First-principles data

- tetragonal CoNiS$_{2}$ (space group #115): rev-vdW-DF2 (remark: not the ground state; doubtful) cell volume per atom 16 A^3/atom
- tetragonal Al$_{2}$Ag$_{2}$La (space group #139): LAK computed energy band gap 0.0 eV
- monoclinic ScLuO$_{4}$ (space group #8): DFT (PBEsol) harmonic mean of the directional hole effective masses 1.951 m_e
- orthorhombic Co$_{2}$C (space group #58), -0.75% biaxial strain in the (001) plane: r2SCAN meta-GGA longest C–X distance (X = first-shell neighbor) 1.885 Å, strain component in the direction normal to (001) 0.669 %
- NiAs-type AlAs (space group P63/mmc), +1.2% biaxial strain in the (0001) plane: r2SCAN meta-GGA cell parameter a 3.806 Å, c-axis lattice parameter 5.863 Å, mass density 4.601 g/cc, average nearest-neighbor distance 2.641 Å, minimum distance from Al to its nearest neighbors 2.641 Å, longest Al–X distance (X = first-shell neighbor) 2.641 Å [experiment: unstrained AlAs (phase not stated): density = 3760 kg/m³ (4 K)]
- monoclinic BiSbTe$_{2}$I$_{2}$ (space group #6): r2SCAN+D3(BJ) electron band mass 0.38 m_e
- rhombohedral Ga$_{2}$Al$_{2}$As$_{3}$Bi (space group #160): DFT-LDA N(E) within ~0.2 eV of E$_{F}$ 0.040 states/eV per atom
- monoclinic Y$_{2}$Sr$_{2}$O$_{5}$ (space group #12): HSE06 hybrid DFT mass density 5.006 g/cc, average nearest-neighbor distance 2.290 Å, cell parameter a 12.06 Å, b 4.181 Å, c-axis lattice parameter 6.967 Å, β angle of the conventional unit cell 125.1 degrees
- rhombohedral AsSeCl (space group #160): PBEsol+D3(BJ) heat of formation -0.4 eV per atom
- trigonal ordered In$_{0.5}$Ga$_{0.5}$As (space group #156): mBEEF cell volume per atom 26 A^3/atom
- trigonal Ga$_{2}$ZnRh$_{2}$Mg (space group #164): DFT (PBEsol) cell volume per atom 14 A^3/atom
- monoclinic AlLuO$_{3}$ (space group #11): vdW-DF-C09 (remark: doubtful: it includes the strain energy of another functional's geometry) heat of formation -3.4 eV per atom
- Y5Si (space group C2/m): DFT (PBEsol) N(E) within ~0.2 eV of E$_{F}$ 1.313 states/eV per atom
- orthorhombic N$_{3}$Cl (space group #36), at 8 GPa: HSE06+D3 computed lowest direct band-gap energy E$_{dir}$ 3.329 eV
- monoclinic Sn$_{2}$Mg (space group #12): MS-PBEl N(E) within ~0.2 eV of E$_{F}$ 0.515 states/eV per atom, mean Fermi speed 10.79 10⁵ m/s
- K2CuCl (space group Cmcm): r2SCAN meta-GGA heat of formation -0.9 eV per atom